Computed values

crystal & symmetry & functional & net magnetic moment [μB/atom] \\
\hline
Mg2ZnP2 & #73 & r2SCAN & 0.00 \\